compound; case; functional; remark; Rice-Wang change in the work of separation per solute atom (negative if embrittling) (solute left where the cleavage finds it) [eV]; change in the work of separation per area (solute left where the cleavage finds it) [J/m²]
Cu at the Σ13 (31-40)[0001] symmetric tilt grain boundary in hcp Ru; one solute atom per 0.83 nm²; r2SCAN; "only its sign was checked against measurements; the host has moments that may be an artifact"; -0.62; -0.12